First-principles data

compound, symmetry, functional, result, expt.
rhombohedral Bi2Te3, -, r2SCAN+rVV10, calculated direct band gap 0.70 eV, smallest direct gap = 0.18 eV
GeTe2, I-42d, hybrid DFT (HSE06), calculated direct band gap 1.59 eV, -
Cd(OH)Cl, "P6_3mc, #186", hybrid DFT (HSE06), calculated direct band gap 4.06 eV; calculated band gap in the presence of spin-orbit coupling 4.04 eV, -
BaPbBiSbO6, "P2_1, #4", hybrid DFT (HSE06), calculated direct band gap 3.56 eV; calculated band gap in the presence of spin-orbit coupling 2.75 eV, -
CuAu-ordered CuAlSe2, "P-4m2, #115", hybrid DFT (HSE06), calculated direct band gap 1.95 eV, "CuAlSe2 (chalcopyrite, I-42d): band gap = 2.65 eV (110 K, direct)"
enargite-type Cu3PS4, -, hybrid DFT (HSE06), calculated direct band gap 2.52 eV; ρ_calc 4.13 g/cm3; formation energy with respect to competing phases -92 meV atom⁻¹, -
CsLuO2, "P6_3/mmc, #194", hybrid DFT (HSE06), calculated direct band gap 4.43 eV; calculated band gap in the presence of spin-orbit coupling 4.01 eV, -
Co3Ge5Sb2O20, Cmm2, r2SCAN+U, calculated direct band gap 0.70 eV, -
Na2B5C2N3, C2, hybrid DFT (HSE06), calculated direct band gap 2.51 eV, -
RaBi2O6, "P-31m, #162", hybrid DFT (HSE06), calculated direct band gap 2.82 eV; calculated band gap in the presence of spin-orbit coupling 2.74 eV; ρ_calc 7.60 g/cm3; formation energy with respect to competing phases -22 meV atom⁻¹, -
LiGaTe2, "P-4m2, #115", hybrid DFT (HSE06), calculated direct band gap 1.52 eV; calculated band gap in the presence of spin-orbit coupling 1.22 eV, "LiGaTe2 (chalcopyrite, I-42d): band gap = 2.31 eV"
PtN2, Pa-3, hybrid DFT (HSE06), calculated direct band gap 2.74 eV; calculated band gap in the presence of spin-orbit coupling 2.44 eV, -